Calculated properties

harmonic transition-state theory on RPBE//rev-vdW-DF2 gives the reaction Ru(CH2CHCHCH2)(PhEt)* → Ru(CH2CHCHCH)(PhEt)* + H* on Ru(0001) precovered with 3.8 NH per nm² (1.59 nm² cell, PhEt: ethylbenzene) (remark: may be too fast, as any rise to the separated fragments isn't counted) a log10 of the reaction probability per collision from the gas (300 °C, if the layer doesn't block it) of -14.3. rev-vdW-DF2 gives the band of the Si-O stretch of OH bonded to Si (mixed with the bend of OH bonded to Si; motion of the slab's own bonds; the lower in wavenumber of 2 such; one mode per cell) at the reacting site after the step O-H* + HfCp2Cl2 → O-Hf(C5H5)2Cl* + HCl on α-cristobalite SiO2(101) with 4.9 single silanols per nm² (1.6 nm² cell) (remark: not checked against measurements; the product may have lower forms) an infrared intensity (per cell, field normal to the surface) of 22 km/mol. harmonic transition-state theory on RPBE//rev-vdW-DF2 predicts that the surface reaction CH<sub>2</sub>OH_ads → CHOH_ads + H_ads on HfN(100), Hf/N termination has a log10 of the forward rate constant in s⁻¹ (200 °C) of -3.3, a log10 of the forward rate constant in s⁻¹ (300 °C) of -0.5, a log10 of the forward rate constant in s⁻¹ (400 °C) of 1.5 and a log10 of the backward rate constant in s⁻¹ (300 °C, per site at unit coverages) of 7.2. LAK + defect scattering theory gives O at a vacancy of Au near Au on Al's site in AuAl (P2<sub>1</sub>/m) (replacing one 2e Al atom whose nearest neighbor is Au at 2.59 Å, cell with β = 92°) (remark: not checked against measurements) a residual resistivity in the dilute limit (averaged over directions) of 25.8 μΩ cm per at.%. r²SCAN on HSE06 geometries predicts that a Ga-for-Sn substitution paired with a Ga-for-Sn substitution in rutile tin dioxide (P4<sub>2</sub>/mnm) (charge -1, spin 1/2, about Cs symmetry, nucleus: Sn with 6 O at 2.06 to 2.08 Å, 4.68 Å from the atom with the most spin) has a net spin on the atom (in its Voronoi cell) of -0.001 electrons. LAK on r²SCAN geometries predicts that an O atom (bonded to 3 Ga; 2.78 Å from the defect) at interstitial H (charge -1; as H on metal; nearest metals Ga at 1.6 Å, Ga at 2.7 Å, Zn at 2.8 Å, Zn at 3.0 Å and Ga at 3.0 Å) in amorphous Ga-Zn oxide (Ga:Zn = 2:1) (remark: such values missed their lab check; a learned potential made the glass; usually not the lowest form at this charge; includes a lasting rearrangement of the glass) has a quadrupole coupling C_Q of ¹⁷O of 4.04 MHz. HISS predicts that Si dangling bond back-bonded to two Si and one O near the HfSiO<sub>4</sub>/Si(001) interface (0.6 Å into the Si from interface 2, the lower (001) face of Si against HfSiO4, total charge -1, reaction: Si-H + H in a bond of the channel → bare Si + H2) (remark: one path at one site in one model; the bonds that change differ from those named; the same calculation in HSE06 missed its lab check) has an energy of the initial state relative to the neutral dangling bond alone, H2 in the gas and an electron at the conduction edge of Si of -0.72 eV, an energy of the transition state relative to the neutral dangling bond alone, H2 in the gas and an electron at the conduction edge of Si of 0.78 eV and an energy of the final state relative to the neutral dangling bond alone, H2 in the gas and an electron at the conduction edge of Si of 0.18 eV. r²SCAN+rVV10 gives the band of the bend of OH bonded to Ga and Hf (the higher in wavenumber of 2 such; one mode per cell) at the reacting site after the step O-H* + HfCl4 → O-HfCl3* + HCl on a-InGaZnO<sub>4</sub> surface at a coverage of 6.9 OH/nm² (1.2 nm² cell) (remark: such values missed their lab check in r2SCAN+rVV10; one small patch, and a learned potential made the glass; the product may have lower forms) a harmonic wavenumber of 884 cm-1 and a harmonic wavenumber with D in place of H of 695 cm-1.